Computed values

compound  symmetry  case  functional  mean Hf–neighbor distance (3 nearest neighbors) [Å]  mean Nb–neighbor distance (3 nearest neighbors) [Å]
NbHfMgC  No. 10  m/n superlattice, m = 1, n = 1  r2SCAN  2.244  2.194